Simulation summary

IrF5 adsorbed on Ir(111) by detailed balance with unit sticking on optB88-vdW//rev-vdW-DF2 (remark: the same calculation in rev-vdW-DF2 missed its lab check on binding energies) => desorption rate constant at 200 °C, log10(k/s⁻¹) -20.5, desorption rate constant at 300 °C, log10(k/s⁻¹) -13.7, desorption rate constant at 400 °C, log10(k/s⁻¹) -9.0
NiCp2 adsorbed on Ni-terminated δ-Ni2Si(100) (axes b < a < c) by detailed balance with unit sticking on rev-vdW-DF2 (remark: this method missed its lab check on binding energies) => desorption rate constant at 200 °C, log10(k/s⁻¹) 0.0, desorption rate constant at 300 °C, log10(k/s⁻¹) 3.1, desorption rate constant at 400 °C, log10(k/s⁻¹) 5.3
CH2CHCHCH2/TiN(100) with mixed N/Ti termination by detailed balance with unit sticking on rev-vdW-DF2 (remark: this method missed its lab check on binding energies) => desorption rate constant at 200 °C, log10(k/s⁻¹) 6.4, desorption rate constant at 300 °C, log10(k/s⁻¹) 8.4, desorption rate constant at 400 °C, log10(k/s⁻¹) 9.7
atomic I adsorbed on Si-terminated ZrSi2(021) (axes c < a < b) by detailed balance with unit sticking on optB88-vdW//rev-vdW-DF2 (remark: the same calculation in rev-vdW-DF2 missed its lab check on binding energies) => desorption rate constant at 200 °C, log10(k/s⁻¹) -17.2, desorption rate constant at 300 °C, log10(k/s⁻¹) -11.8, desorption rate constant at 400 °C, log10(k/s⁻¹) -8.0
C2H4 on W(110) by detailed balance with unit sticking on rev-vdW-DF2 (remark: this method missed its lab check on binding energies) => desorption rate constant at 200 °C, log10(k/s⁻¹) -3.1, desorption rate constant at 300 °C, log10(k/s⁻¹) 0.4, desorption rate constant at 400 °C, log10(k/s⁻¹) 2.8
SiI3OC(CH3)(CHC(CH3)(O))/CoSi(100) (Co/Si termination) by detailed balance with unit sticking on rev-vdW-DF2 (remark: this method missed its lab check on binding energies; a lower, chelated state may have been missed) => desorption rate constant at 200 °C, log10(k/s⁻¹) -9.3, desorption rate constant at 300 °C, log10(k/s⁻¹) -4.1, desorption rate constant at 400 °C, log10(k/s⁻¹) -0.6
CH3F adsorbed on the Si-terminated (112) surface of tetragonal WSi2 by detailed balance with unit sticking on rev-vdW-DF2 (remark: this method missed its lab check on binding energies) => desorption rate constant at 200 °C, log10(k/s⁻¹) 12.1, desorption rate constant at 300 °C, log10(k/s⁻¹) 12.3, desorption rate constant at 400 °C, log10(k/s⁻¹) 12.4
HCHO on Rh(211) by detailed balance with unit sticking on r2SCAN+rVV10//rev-vdW-DF2 (remark: the same calculation in rev-vdW-DF2 missed its lab check on binding energies; the slab's lower magnetic state isn't used) => desorption rate constant at 200 °C, log10(k/s⁻¹) -0.5, desorption rate constant at 300 °C, log10(k/s⁻¹) 2.4, desorption rate constant at 400 °C, log10(k/s⁻¹) 4.4
cyclo[CH2CH2CH2CHCH]/CoSi2(111) adsorption system (Si-terminated surface) by detailed balance with unit sticking on rev-vdW-DF2 (remark: this method missed its lab check on binding energies) => desorption rate constant at 200 °C, log10(k/s⁻¹) 10.5, desorption rate constant at 300 °C, log10(k/s⁻¹) 11.8, desorption rate constant at 400 °C, log10(k/s⁻¹) 12.6
Al(N(CH3)2)3 adsorbed on Al/Rh-terminated RhAl(110) by detailed balance with unit sticking on optB88-vdW//rev-vdW-DF2 (remark: the same calculation in rev-vdW-DF2 missed its lab check on binding energies) => desorption rate constant at 200 °C, log10(k/s⁻¹) -10.8, desorption rate constant at 300 °C, log10(k/s⁻¹) -5.6, desorption rate constant at 400 °C, log10(k/s⁻¹) -2.0
AlI adsorbed on the Al-terminated (110) surface of γ-TiAl by detailed balance with unit sticking on rev-vdW-DF2 (remark: this method missed its lab check on binding energies) => desorption rate constant at 200 °C, log10(k/s⁻¹) -9.4, desorption rate constant at 300 °C, log10(k/s⁻¹) -5.0, desorption rate constant at 400 °C, log10(k/s⁻¹) -1.9
HN(CH3)2 surface species on an Al3Ti(110) slab with aluminum termination by detailed balance with unit sticking on optB88-vdW//rev-vdW-DF2 (remark: the same calculation in rev-vdW-DF2 missed its lab check on binding energies) => desorption rate constant at 200 °C, log10(k/s⁻¹) 5.3, desorption rate constant at 300 °C, log10(k/s⁻¹) 7.2, desorption rate constant at 400 °C, log10(k/s⁻¹) 8.6
CO surface species on a RuAl(100) slab with aluminum termination by detailed balance with unit sticking on rev-vdW-DF2 (remark: this method missed its lab check on binding energies) => desorption rate constant at 200 °C, log10(k/s⁻¹) 6.7, desorption rate constant at 300 °C, log10(k/s⁻¹) 8.2, desorption rate constant at 400 °C, log10(k/s⁻¹) 9.2
Al-terminated Al3Ta(110) slab carrying adsorbed Al(N(CH3)2)Cl2 by detailed balance with unit sticking on r2SCAN+rVV10//rev-vdW-DF2 (remark: the same calculation in rev-vdW-DF2 missed its lab check on binding energies) => desorption rate constant at 200 °C, log10(k/s⁻¹) -11.8, desorption rate constant at 300 °C, log10(k/s⁻¹) -6.6, desorption rate constant at 400 °C, log10(k/s⁻¹) -3.0
cyclo[CH(SiI3)CHCHCHCH]/CsCl-type RuSi(110) (Ru/Si termination) by detailed balance with unit sticking on rev-vdW-DF2 (remark: this method missed its lab check on binding energies) => desorption rate constant at 200 °C, log10(k/s⁻¹) 3.6, desorption rate constant at 300 °C, log10(k/s⁻¹) 6.4, desorption rate constant at 400 °C, log10(k/s⁻¹) 8.3
CH2CHCCH adsorbed on Ni/Si-terminated NiSi(010) (axes b < a < c) by detailed balance with unit sticking on RPBE//rev-vdW-DF2 (remark: the same calculation in rev-vdW-DF2 missed its lab check on binding energies) => desorption rate constant at 200 °C, log10(k/s⁻¹) -4.0, desorption rate constant at 300 °C, log10(k/s⁻¹) 0.1, desorption rate constant at 400 °C, log10(k/s⁻¹) 3.0
C2H2 adsorbed on N-terminated ε-TaN(10-11) by detailed balance with unit sticking on RPBE//rev-vdW-DF2 (remark: the same calculation in rev-vdW-DF2 missed its lab check on binding energies) => desorption rate constant at 200 °C, log10(k/s⁻¹) -13.5, desorption rate constant at 300 °C, log10(k/s⁻¹) -8.1, desorption rate constant at 400 °C, log10(k/s⁻¹) -4.4
CH3OH on Co(0001) by detailed balance with unit sticking on rev-vdW-DF2 (remark: this method missed its lab check on binding energies) => desorption rate constant at 200 °C, log10(k/s⁻¹) 10.5, desorption rate constant at 300 °C, log10(k/s⁻¹) 11.3, desorption rate constant at 400 °C, log10(k/s⁻¹) 11.9
SiI3N(CH3)2 surface species on a Mo3Si(110) slab with silicon termination by detailed balance with unit sticking on r2SCAN+rVV10//rev-vdW-DF2 (remark: the same calculation in rev-vdW-DF2 missed its lab check on binding energies; an adsorbate has partly split) => desorption rate constant at 200 °C, log10(k/s⁻¹) 5.1, desorption rate constant at 300 °C, log10(k/s⁻¹) 7.5, desorption rate constant at 400 °C, log10(k/s⁻¹) 9.2
HI adsorbed on Al/Sc-terminated Al3Sc(111) by detailed balance with unit sticking on rev-vdW-DF2 (remark: this method missed its lab check on binding energies) => desorption rate constant at 200 °C, log10(k/s⁻¹) 9.3, desorption rate constant at 300 °C, log10(k/s⁻¹) 10.1, desorption rate constant at 400 °C, log10(k/s⁻¹) 10.7
MoOF on Mo(110) by detailed balance with unit sticking on optB88-vdW//rev-vdW-DF2 (remark: the same calculation in rev-vdW-DF2 missed its lab check on binding energies) => desorption rate constant at 200 °C, log10(k/s⁻¹) -39.9, desorption rate constant at 300 °C, log10(k/s⁻¹) -29.8, desorption rate constant at 400 °C, log10(k/s⁻¹) -22.7
N(CH3)3 on Pt(111) by detailed balance with unit sticking on optB88-vdW//rev-vdW-DF2 (remark: the same calculation in rev-vdW-DF2 missed its lab check on binding energies) => desorption rate constant at 200 °C, log10(k/s⁻¹) 2.3, desorption rate constant at 300 °C, log10(k/s⁻¹) 4.8, desorption rate constant at 400 °C, log10(k/s⁻¹) 6.6
CpH adsorbed on Si-terminated NbSi2(10-12) by detailed balance with unit sticking on rev-vdW-DF2 (remark: this method missed its lab check on binding energies) => desorption rate constant at 200 °C, log10(k/s⁻¹) 4.2, desorption rate constant at 300 °C, log10(k/s⁻¹) 6.6, desorption rate constant at 400 °C, log10(k/s⁻¹) 8.3
PH3 adspecies on the Si-terminated (011) surface of IrSi (cell axes b < a < c) by detailed balance with unit sticking on RPBE//rev-vdW-DF2 (remark: the same calculation in rev-vdW-DF2 missed its lab check on binding energies) => desorption rate constant at 200 °C, log10(k/s⁻¹) 10.6, desorption rate constant at 300 °C, log10(k/s⁻¹) 11.5, desorption rate constant at 400 °C, log10(k/s⁻¹) 12.2
CH3CCH/CoAl(110) with mixed Al/Co termination by detailed balance with unit sticking on RPBE//rev-vdW-DF2 (remark: the same calculation in rev-vdW-DF2 missed its lab check on binding energies) => desorption rate constant at 200 °C, log10(k/s⁻¹) -3.0, desorption rate constant at 300 °C, log10(k/s⁻¹) 0.5, desorption rate constant at 400 °C, log10(k/s⁻¹) 3.0
TiF4 adsorbed on Si/Ti-terminated C54-TiSi2(131) (axes a < b < c) by detailed balance with unit sticking on optB88-vdW//rev-vdW-DF2 (remark: the same calculation in rev-vdW-DF2 missed its lab check on binding energies; some starts fell apart, so it may be short-lived) => desorption rate constant at 200 °C, log10(k/s⁻¹) -11.2, desorption rate constant at 300 °C, log10(k/s⁻¹) -6.4, desorption rate constant at 400 °C, log10(k/s⁻¹) -3.1
SiH3Cl/Ti5Si3(0001) with mixed Si/Ti termination by detailed balance with unit sticking on RPBE//rev-vdW-DF2 (remark: the same calculation in rev-vdW-DF2 missed its lab check on binding energies; its magnetic state may differ from rev-vdW-DF2's; the program warned about an electronic state) => desorption rate constant at 200 °C, log10(k/s⁻¹) -0.9, desorption rate constant at 300 °C, log10(k/s⁻¹) 2.2, desorption rate constant at 400 °C, log10(k/s⁻¹) 4.3
Si-terminated TiSi(210) slab with SiCl3CH3 adsorbed (bulk axes b < c < a) by detailed balance with unit sticking on rev-vdW-DF2 (remark: this method missed its lab check on binding energies) => desorption rate constant at 200 °C, log10(k/s⁻¹) 10.2, desorption rate constant at 300 °C, log10(k/s⁻¹) 11.2, desorption rate constant at 400 °C, log10(k/s⁻¹) 11.8
C2H6 bound to the silicon-terminated (10-11) face of hexagonal-phase MoSi2 by detailed balance with unit sticking on rev-vdW-DF2 (remark: this method missed its lab check on binding energies) => desorption rate constant at 200 °C, log10(k/s⁻¹) 11.6, desorption rate constant at 300 °C, log10(k/s⁻¹) 11.9, desorption rate constant at 400 °C, log10(k/s⁻¹) 12.1
SiH3N(C(CH3)(NCH3))(CH3) adsorbed on Sc/Si-terminated ScSi(010) (axes c < a < b) by detailed balance with unit sticking on rev-vdW-DF2 (remark: this method missed its lab check on binding energies) => desorption rate constant at 200 °C, log10(k/s⁻¹) -4.9, desorption rate constant at 300 °C, log10(k/s⁻¹) -0.5, desorption rate constant at 400 °C, log10(k/s⁻¹) 2.5
AlH2(N(CH3)2)/IrAl(110) (Al/Ir termination) by detailed balance with unit sticking on RPBE//rev-vdW-DF2 (remark: the same calculation in rev-vdW-DF2 missed its lab check on binding energies; a bond is so stretched that an adsorbate may be little more than its pieces) => desorption rate constant at 200 °C, log10(k/s⁻¹) -14.8, desorption rate constant at 300 °C, log10(k/s⁻¹) -9.4, desorption rate constant at 400 °C, log10(k/s⁻¹) -5.6
MoO2Br* on the Mo/N-terminated β-Mo2N(001) surface by detailed balance with unit sticking on optB88-vdW//rev-vdW-DF2 (remark: the same calculation in rev-vdW-DF2 missed its lab check on binding energies) => desorption rate constant at 200 °C, log10(k/s⁻¹) -38.1, desorption rate constant at 300 °C, log10(k/s⁻¹) -28.2, desorption rate constant at 400 °C, log10(k/s⁻¹) -21.2